Simulation summary

When C7H6N4S (space group No. 2) is calculated with DD-r2SCANH, the theoretical bandgap is 4.2 eV.

We ran HSE06 hybrid DFT on CGeSn (space group No. 46) and found that its theoretical bandgap is 0.0 eV.

We ran r2SCAN+D3(BJ)-ATM on CaPdGa (space group P21/c) (+3% biaxial strain in the (100) plane) and found that its theoretical bandgap is 0.0 eV.

When CuPTe3 (space group No. 36) (constrained to the CuAsTe3 lattice) is calculated with HSE06 hybrid DFT, the theoretical bandgap is 0.0 eV.

We ran N12 on WMnFeGa (space group P-43m) and found that its theoretical bandgap is 0.0 eV.

When CN2Pb (space group No. 194) (constrained to the SnCN2 lattice) is calculated with MGGAC, the theoretical bandgap is 0.5 eV.

We ran evGW0@PBEsol on AuOSY (space group No. 67) and found that its theoretical bandgap is 0.7 eV.

We ran DFT (PBEsol) on CdSe (space group R3m) and found that its theoretical bandgap is 0.5 eV. In experiments on CdSe (phase not stated), the band gap is 1.74 eV (bulk material).

When VGe2 (space group P6222) (+2% biaxial strain in the (0001) plane) is calculated with MGGAC, the theoretical bandgap is 0.0 eV.

We ran rev-vdW-DF2 on S6Se4Sn3Ta2 (space group No. 156) (P = 1.5 GPa) and found that its theoretical bandgap is 0.0 eV.

We ran r2SCAN meta-GGA on As2Ga6InSb5 (space group No. 160) (under biaxial strain of -3% in the (0001) plane) and found that its theoretical bandgap is 0.0 eV.

When Pb3Hg2S4Se (space group I-4m2) (on the lattice of Cd3Hg2S4Se) is calculated with DFT (PBEsol), the theoretical bandgap is 0.3 eV.

We ran HSEsol on Bi2MnO9Pb3 (space group No. 164) and found that its theoretical bandgap is 0.0 eV.

We ran DFT (PBEsol) on CaHfN2O8 (space group No. 147) (constrained to the SrHfN2O8 lattice) and found that its theoretical bandgap is 3.8 eV.

When As2Ga3InN2 (space group No. 156) is calculated with HSE06 hybrid DFT, the theoretical bandgap is 0.0 eV.

When MgHgSn2Sb4 (space group I-4) is calculated with DFT-LDA, the theoretical bandgap is 0.0 eV.

We ran DFT-LDA on Ga7AlS8 (space group P3m1) (+2% biaxial strain in the (0001) plane) and found that its theoretical bandgap is 1.2 eV.

We ran WC on TiNbNi2Zn2 (space group P-3m1) (+0.75% biaxial strain in the (0001) plane) and found that its theoretical bandgap is 0.0 eV.

When CoPb8Pt (space group No. 21) is calculated with r2SCAN meta-GGA, the theoretical bandgap is 0.0 eV.

When CrLi2O4Rb (space group No. 121) (collinear AFM, moments changing sign from one (101) plane to the next) is calculated with HSE06 hybrid DFT, the theoretical bandgap is 2.7 eV.

When CdPb4Te5 (space group No. 187) is calculated with HSEsol, the theoretical bandgap is 0.4 eV.

We ran HSE06 hybrid DFT on Ca2Pt3Rh (space group No. 166) and found that its theoretical bandgap is 0.0 eV.

When Al6Ga2Mn (space group No. 189) (under uniaxial strain of -1% in the [0001] direction) is calculated with r2SCAN+rVV10, the theoretical bandgap is 0.0 eV.

We ran HSE06 hybrid DFT on IrPd3Te6 (space group No. 8) and found that its theoretical bandgap is 0.0 eV.